DFT results

formula & symmetry & case & theory & remark & result \\
\hline
AgCuF6 & R-3 & - & r2SCAN+rVV10 & - & net moment 0.00 μB/atom \\
Sc6In2N & Fm-3m, No. 225 & (1 1 1) facet, thickness t = 15.4 Å & r2SCAN & - & work function 3.91 eV \\
Ta5VCN5 & P3m1 & neutral Ta vacancy (site 4 of 5), 48-atom cell, from the pure elements & r2SCAN+rVV10 & - & defect formation energy 4.18 eV \\
Nb6PtGe & Pm-3, No. 200 & neutral Nb antisite on the Pt site (NbPt), 32-atom supercell, elemental reference states & SOGGA11 & doubtful: it includes the strain energy of another functional's geometry & defect formation energy 1.19 eV \\